amorphous MoO3 with 4.1 OH/nm² (model of the native oxide on Mo), H2O adsorbed on a full inhibitor layer of acetylacetone (enol) (bound by Hacac + OH* → C5H7O2* + H2O; 4.1 per nm²), supercell area of 1.46 nm² / r²SCAN+rVV10 (remark: this method missed its lab check on layers' densities and losses; includes a rearrangement of the surface; one patch of a glass that a learned potential made; the inhibitor has turned some surface atoms into loose molecules, and may etch) / E_ads of the molecule (negative = bound): -0.91 eV
F at the symmetric Σ5 (310)[001] tilt GB in Mo (bcc), interstitial site, solute coverage 1.27 atoms/nm² / r²SCAN + Landauer transport (remark: this method missed its lab check on pure metals' clean boundaries) / ΔRA relative to the clean boundary: 0.133 fΩ m² / ASR (area-specific resistance): 0.799 fΩ m² / average electron reflection coefficient: 49.5 % / specific Landauer conductance (per unit area): 0.6196 ×10¹⁵ S/m²
bare Si(100), with buckled dimers (p(2×2)), surface Si atom (bonded to 3 Si, and to N of the adsorbate; 0.4 Å below the adsorbate-free surface's top heavy atom) beside intact adsorbed Co(CO)3(NO), coverage 0.85 per nm² / r²SCAN ΔSCF on r²SCAN+rVV10 geometries (remark: its lab check passed, but had no case like this) / Si 2p3/2 binding energy (referenced to the vacuum level of the adsorbate-free surface, calibrated to one measured line): 104.62 eV / ΔBE(Si 2p3/2) vs. the substrate peak: 0.37 eV / initial-state part of BE(Si 2p3/2) − BE(substrate Si 2p3/2): 0.34 eV / relaxation contribution to the Si 2p3/2 chemical shift with respect to the substrate peak: 0.03 eV
thermal ALD of Rh on Rh(111) from Rh(MeCp)(chd), then H2, doses: 10 Pa for 2 s then 100 Pa for 10 s, with 5 s purges, chd: 1,3-cyclohexadiene / a mean-field microkinetic model on rev-vdW-DF2 (worse than guessing on published processes) (remark: this model missed its lab check; the model has no sink for the precursor's carbon, so any that stays limits growth; self-limited growth, with solid C favoured) / net Rh gain per ALD cycle at a substrate temperature of 300 °C: 0.17 atoms/nm²
monoclinic HfO2 (space group P21/c, #14), N_O-v_O, charge -1, on the O site with 4 Hf at 2.14 to 2.25 Å, atom: N with 4 Hf at 2.08 to 2.19 Å and 2 O at 2.56 to 2.68 Å, part of the defect / HSE06 ΔSCF on r²SCAN geometries (remark: such values missed their lab check) / N 1s BE shift referenced to the nitrogen-on-oxygen defect with charge -1: 0.05 eV
Al3V (space group I4/mmm), interstitial N, D022 structure / GGA-PBEsol (remark: not checked against measurements) / formation energy relative to the most stable N site in the extreme Al-rich limit, where a native defect has zero formation energy: 0.56 eV / formation energy relative to the most stable N site in the extreme V-rich limit, where a native defect has zero formation energy: 0.00 eV / relative formation energy of N (most stable site = 0) at chemical potentials midway between the two limits: 0.00 eV
amorphous InGaZnO4 (cooled at 3 K/ps), O atom (bonded to 1 Ga and 2 Zn; 2.45 Å from the defect) at an O vacancy holding one H (charge -1; as H on metal; the missing O was bonded to 1 Ga and 3 Zn; nearest metals Zn at 2.0 Å, Ga at 2.0 Å, In at 2.1 Å, Zn at 2.8 Å and Ga at 2.9 Å) / LAK on r²SCAN geometries (remark: such values missed their lab check; a learned potential made the glass; metals trap two of the electrons, and in HSE06 such forms are almost never as stable as charge +1) / ¹⁷O quadrupole coupling C_Q (eQV_zz/h): 4.34 MHz
SiCl2 precursor or reactant on an unpassivated α-Al2O3(0001) surface, coverage 0.73 per nm², reacted: split into Si (on O) and 2 × Cl (on Al), 2 Si-Cl bonds opened / r²SCAN+rVV10 (remark: not checked against measurements) / E_ads for reactive adsorption from the gas phase (negative if exothermic): -4.17 eV
an isolated pair of neutral Fe and Te atoms, lowest electronic state found, relative to the separate atoms / scalar-relativistic CCSD(T) (remark: not checked against measurements) / pair interaction energy at an interatomic distance of 0.7 Å: 647.9 eV / pair interaction energy at an interatomic distance of 0.8 Å: 400.6 eV / pair interaction energy at an interatomic distance of 0.9 Å: 255.2 eV / pair interaction energy at an interatomic distance of 1 Å: 163.9 eV / pair interaction energy at an interatomic distance of 1.3 Å: 43.38 eV / pair interaction energy at an interatomic distance of 1.4 Å: 28.05 eV
amorphous multicomponent oxide with In, Ga and Zn cations in a mole ratio of 5:1:3, O atom (bonded to 2 In and 1 Zn at 1.97 to 2.07 Å), pristine, quenched model 4 / HSE06 on r²SCAN geometries (remark: such values missed their lab check; a learned potential made the glass) / ¹⁷O quadrupole coupling C_Q (eQV_zz/h): 5.28 MHz
a-Ga-Zn-O (cation ratio Ga:Zn = 5:1), O atom (neighbours Ga at 1.89 Å (which has 4 O), Ga at 1.94 Å (4 O), Zn at 2.01 Å (4 O); 2.6 Å from the defect) at an O vacancy holding one H (charge 0; as H on metal; the missing O was bonded to 3 Ga; nearest metals Ga at 1.6 Å, Ga at 1.7 Å, Ga at 1.9 Å, Zn at 3.2 Å and Ga at 3.3 Å) / HSE06 on r²SCAN geometries (remark: a learned potential made the glass; this form is never the stable one in HSE06) / s-orbital spin population in the atom's PAW sphere: 0.022 electrons / l = 1 projected spin population in the atom's PAW augmentation sphere: 0.080 electrons
gas-phase reaction SnMe3(tBu) → SnHMe3 + Me2C=CH2 / r²SCAN-D4//PBE0-D3(BJ) (remark: not checked against measurements) / single-step enthalpy barrier at 298 K: 307.2 kJ mol⁻¹